Simulation summary

When Cd2SSe in P4/mmm, no. 123 is calculated with DFT-LDA, the density is 6.797 g cm⁻³, the average nearest-neighbor distance ⟨d_NN⟩ is 2.736 Å, the lattice parameter a is 3.869 Å, the unit cell dimension c is 5.482 Å and the average distance from the Cd site to its 6 nearest neighbors is 2.737 Å.

When K2SnF6 (potassium tin fluoride) in Fm-3m, no. 225 is calculated with DFT (r2SCAN), the density is 3.486 g cm⁻³, the average nearest-neighbor distance ⟨d_NN⟩ is 2.196 Å, the lattice parameter a is 8.398 Å and the average distance from the Sn site to its 6 nearest neighbors is 1.975 Å.

When L21 Co2CrSi is calculated with DFT (PBE), the density is 7.351 g cm⁻³, the average nearest-neighbor distance ⟨d_NN⟩ is 2.440 Å, the lattice parameter a is 5.634 Å and the average distance from the Cr site to its 8 nearest neighbors is 2.440 Å.

We ran DFT (PBEsol) on Ti2TaNbN4 in Pmm2 and found that its density is 8.932 g cm⁻³, its average nearest-neighbor distance ⟨d_NN⟩ is 2.145 Å, its lattice parameter a is 2.935 Å, its b lattice parameter is 5.305 Å, its unit cell dimension c is 5.081 Å and its average distance from the Ti site to its 6 nearest neighbors is 2.142 Å.